Computed values

optB88-vdW run on Br2Cl2Nb [Cm] (remark: doubtful: it includes the strain energy of another functional's geometry) finished: formation energy = -1.41 eV per atom
DFT-PBE run on LuYAl2O6 [P-3m1] finished: formation energy = -3.30 eV per atom
PBE+U run on HoCr3Mn4O12 [Im-3] finished: formation energy = -2.19 eV per atom
DFT (r2SCAN) run on AuGa8Sb [C222] finished: formation energy = 0.02 eV per atom
SevenNet-l3i5 (machine-learned potential) run on C3GeO8 [C2] finished: formation energy = -1.01 eV per atom
DFT (r2SCAN) run on ordered Hf0.25Ti0.75O2 [C222] finished: formation energy = -3.42 eV per atom
DFT-PBEsol run on Se4Te2Ti3 [P-3m1] (remark: doubtful: it includes the strain energy of another functional's geometry) finished: formation energy = -0.99 eV per atom
MACE-MPA-0 (machine-learned potential) run on NNaO3 [R3m] finished: formation energy = -1.10 eV per atom [measured: NNaO3 (R-3c): formation enthalpy -467.85 kJ/mol, or -0.96979 eV/atom (298 K)]
DFT-PBEsol run on Cd4SeSnTe4 [R3m] finished: formation energy = -0.31 eV per atom
DFT-PBE run on Nb8Ni2SnSi [P422] (remark: doubtful: it includes the strain energy of another functional's geometry) finished: formation energy = -0.13 eV per atom
DFT-PBE run on C4Ge3PbSi6 [R3m] finished: formation energy = 0.18 eV per atom
DFT (r2SCAN) run on orthorhombic CrO4V (remark: not the ground state) finished: formation energy = -2.50 eV per atom
DFT-PBEsol run on B2NP [P3m1] finished: formation energy = -0.32 eV per atom
PET-OMat-S (machine-learned potential) run on CoFe [Imma], started as C2/m finished: formation energy = -0.04 eV per atom
DFT-PBEsol run on Nb2S5 [C2/m] finished: formation energy = -0.64 eV per atom
DFT (r2SCAN) run on Co2MnNi4Pd [P-4m2] (remark: doubtful: it includes the strain energy of another functional's geometry) finished: formation energy = -0.02 eV per atom